## TaSiP (space group P4/nmm)
HSE06 results
ΔE_f: -0.71 eV atom⁻¹

## V2Zr3S3Se7 (space group P3m1)
rev-vdW-DF2 results
ΔE_f: -1.13 eV atom⁻¹

## Rb2I3BrF2 (space group Cmcm), Amm2 order with 50% unlike pairs
SOGGA results
remark: doubtful: it includes the strain energy of another functional's geometry
ΔE_f: -1.46 eV atom⁻¹

## RuAl4Ni5 (space group P3m1)
HSE06 results
remark: doubtful: it includes the strain energy of another functional's geometry
ΔE_f: -0.11 eV atom⁻¹

## La4AsSe7 (space group P-4m2)
SevenNet-0 (machine-learned potential) results
ΔE_f: -1.69 eV atom⁻¹

## MgZn2Te3 (space group Cc)
HSE06 results
ΔE_f: -0.74 eV atom⁻¹

## Ag6AsPSe8 (space group Pm)
MS0 results
remark: doubtful: it includes the strain energy of another functional's geometry
ΔE_f: -0.07 eV atom⁻¹

## Rh6NiPt (space group Cmmm)
PBEsol results
ΔE_f: 0.01 eV atom⁻¹

## Ni2PdCuSn4 (space group P-3m1)
MACE-MPA-0 (machine-learned potential) results
ΔE_f: -0.26 eV atom⁻¹

## Mg3Mn3Se2Te4 (space group P3m1)
PBEsol results
ΔE_f: -0.44 eV atom⁻¹

## Li2MgZnF6 (space group P4/mmm)
r²SCAN+D4 results
remark: doubtful: it includes the strain energy of another functional's geometry
ΔE_f: -3.00 eV atom⁻¹

## FeAlGe (space group P4/nmm)
SevenNet-0 (machine-learned potential) results
ΔE_f: -0.31 eV atom⁻¹